Q: What does r²SCAN+U give for Fe2O4B warwickite (P21/c, no. 14)?
A: The B-site Vzz is 2.78 ×10²¹ V/m², the EFG asymmetry parameter η at the B site is 0.23, the magnitude of e²qQ/h at the B site is 2.72 MHz and the maximum boron nuclear quadrupole resonance (NQR) frequency is 1.37 MHz.

Q: What does r²SCAN give for ZrCeSrBaO6 (P-1, no. 2)?
A: The Ba-site Vzz is -4.72 ×10²¹ V/m², the EFG asymmetry parameter η at the Ba site is 0.72, the magnitude of e²qQ/h at the Ba site is 27.0 MHz, the maximum barium nuclear quadrupole resonance (NQR) frequency is 14.6 MHz, the Sr-site Vzz is -6.79 ×10²¹ V/m² and the EFG asymmetry parameter η at the Sr site is 0.26.